Simulation summary

Formula  Symmetry  System  Theory  Remark  Result
Al3Ga3Sb4As2  No. 156  -  SG4  -  ΔE_f -0.1 eV per atom
Ba2MnB2O6  No. 166  -  SevenNet-l3i5 (machine-learned potential)  not the ground state; without LO-TO splitting  ω_max(Γ) 1172 1/cm
PtN2O2  No. 166  ε_[1-100] = +2.4%, uniaxial  DD-PBE0  -  calculated direct band gap 3.800 eV; 50th-percentile optical transition energy 7.093 eV
UAs (uranium arsenide)  No. 221  -  PBEsol  -  net spin moment 1.3 μB per atom